First-principles data

crystal	space group	functional	remark	formation energy per atom [eV/atom]	measured
W6Ni7	R-3m	DFT-r2SCAN	-	0.0	-
Zr₄MoGe₃	I4/mcm	DFT-r2SCAN	-	-0.8	-
Ta₃S₄	P6₃/m	DFT-r2SCAN	-	-1.1	-
BaSrNiMoO₆	F-43m	DFT-PBEsol	-	-2.3	-
Sr4PSbCl2	P2/m	TM	-	-1.7	-
Hg3STe2	Imm2	r²SCAN+D4	-	-0.2	-
LaZnSi	I4₁md	PET-MAD-S 1.6 (machine-learned potential)	-	-0.7	-
Mg3Ru	I4/mmm	PET-OMat-S (machine-learned potential)	-	0.0	-
Sc₂BiTe	R-3m	PET-MAD-S 1.6 (machine-learned potential)	-	-1.1	-
SrMg₅P₄	P-3m1	DFT-r2SCAN	-	-1.0	-
Hf₃Zr₃Zn₂O₂	Cm	DFT-HSE06	-	-1.2	-
ScIn2AlGaN5	Cm	DFT-r2SCAN	-	-0.8	-
GdCr2Si2	I4/mmm	PET-OMat-S (machine-learned potential)	-	-0.5	-
Ca₃Hg₂As₃P	Cm	DFT (LDA)	doubtful: it includes the strain energy of another functional's geometry	-0.8	-
Hf₃Ru₂Pd	P4/mmm	DFT-PBEsol	-	-0.7	-
breyite (CaSiO3)	P-1	LAK	doubtful: it includes the strain energy of another functional's geometry	-3.3	formation enthalpy = -378.6 kcal/mol (β (wollastonite), 298 K)
Cd₅S₂Se₃	C2	MACE-MPA-0 (machine-learned potential)	-	-0.6	-
Hf₃ZrC₂N₂	C2/m	DFT (LDA)	doubtful: it includes the strain energy of another functional's geometry	-1.8	-
CsNaPH	P3m1	r²SCAN+D3(BJ)	doubtful: it includes the strain energy of another functional's geometry	-0.5	-
WNiRu₃	Cm	DFT-PBEsol	-	0.0	-
In₆GaN₇	R-3	DFT (LDA)	doubtful: it includes the strain energy of another functional's geometry	0.0	-
Nb2Mo2CN3	P2/m	r²SCAN+rVV10	-	-0.8	-
ZnSnGeO5	C2/c	LAK	doubtful: it includes the strain energy of another functional's geometry	-1.9	-
BaAgCuSeS	C2/m	MACE-MPA-0 (machine-learned potential)	-	-0.9	-